Zr6AlC4 [Cmcm] / r²SCAN / elastic stiffness constant C11 335 GPa / elastic stiffness constant C12 102 GPa / elastic stiffness constant C13 85.5 GPa / elastic stiffness constant C22 321 GPa / elastic stiffness constant C23 99.5 GPa / elastic stiffness constant C33 292 GPa
Ca2InGaO5 [Cmc21, No. 36] / r²SCAN / elastic stiffness constant C44 65.5 GPa / elastic stiffness constant C55 57.0 GPa / elastic stiffness constant C66 65.2 GPa